Computed values

When ZnMnGa4Se8 in P-4 (temperature: 300) is calculated with Boltzmann equation in PBEsol, the mean frequency-normalised phonon broadening at 300 K from Boltzmann transport with the PBEsol functional is 1.00 % and the ratio of off-diagonal to total phonon thermal conductivity at 300 K in a PBEsol BTE calculation is 2.00 %.
We ran DFT (r2SCAN) on Pd6Cu7 in P63/mmc and found that its mean atomic volume is 13 Å³ per atom.
We ran phonons alone in r2SCAN, at 300 K on Nb3B2 in P4/mbm and found that its electron mean free path λ at 300 K (r2SCAN, with any SOC correction) is 17.5 nm and its phonon-limited electrical resistivity at 300 K (r2SCAN, including any spin-orbit correction) is 8.96 μΩ-cm.
We ran DFT (r2SCAN) on MoCu4Si3 in P4/mmm and found that its formation enthalpy is 0.1 eV/atom.
When Na2ZnO2 in P21/c is calculated with derived from AMSET without the carriers' screening of phonons (r2SCAN's bands fitted to HSE06's, with spin-orbit coupling), and from the phonons' Boltzmann equation (r2SCAN), the maximum n-type thermoelectric figure of merit at 600 K (κL scaled from 300 K) is 0.0554.
When Zn3BeS4 in I-42m is calculated with r2SCANh, the total magnetic moment per atom is 0.0 μB per atom.
When La2BiO2 in I4/mmm is calculated with DFT (PBEsol), the density is 7.53 g/cc, the energy above the convex hull of competing phases is -97 meV/atom and the DOS at EF is 0.16 per eV per atom.
When the (113) surface of TiW2 in Fmmm is calculated with DFT (r2SCAN), the γ_surf is 2.9 J m⁻².
When CdAs2 in I4122 (start: r²SCAN) is calculated with G₀W₀@r2SCAN, the minimum direct gap from r²SCAN-based G₀W₀ is 1.44 eV and the r2SCAN-based G0W0 direct–fundamental gap difference is 0.60 eV.
When Cs2PSe5 in P-1 is calculated with r2SCAN+rVV10, the density is 4.15 g/cc, the energy above the convex hull of competing phases is 1 meV/atom and the cohesive energy Ec is 3.11 eV/atom.
When AcHf2N3 in Immm is calculated with DFT (r2SCAN), the middle principal plasma frequency normalised by the highest is 0.79, the solar absorptivity of a planar surface is 56 %, the light transmittance τv of a layer of thickness 10 nm under daylight illumination is 48 %, the plasmonic quality factor −ε1/ε2 at 633 nm is 0.00, the R(633 nm) is 35 % and the absolute reflectance anisotropy between polarizations at 633 nm is 30 points.
We ran DFT (r2SCAN) on Y3Rh6Ga5 in Pmmn and found that its G-modulus is 52 GPa and its tensile modulus is 137 GPa.
We ran DFT (r2SCAN) on the (111) surface of Hf4AlP in I422 and found that its workfunction is 3.9 eV.
We ran DFT (r2SCAN) on pyrite-type ZnSe2(100) and found that its γ_surf is 0.3 J m⁻².
When Pd5B in C2/m is calculated with DFT (r2SCAN), the middle principal plasma frequency normalised by the highest is 0.94, the solar absorptivity of a planar surface is 35 %, the light transmittance τv of a layer of thickness 10 nm under daylight illumination is 27 %, the plasmonic quality factor −ε1/ε2 at 633 nm is 0.445, the R(633 nm) is 63 % and the absolute reflectance anisotropy between polarizations at 633 nm is 0 points.
When Lu3Al in P63/mmc is calculated with DFT (r2SCAN), the formation enthalpy is -0.2 eV/atom.